Computed values

With rev-vdW-DF2//r²SCAN+rVV10, we obtain for MoCl5 adsorbed on a full inhibitor layer of 1,2,4-triazole (bound by triazole + OH* → C2H2N3* + H2O; 3.4 per nm²) on amorphous SiO2 with 4.1 OH/nm² (1.45 nm² of surface per supercell) (remark: not checked against measurements; one patch of a glass that a learned potential made; the slab has a lower form) a molecular E_ads, negative for exothermic adsorption of -1.34 eV.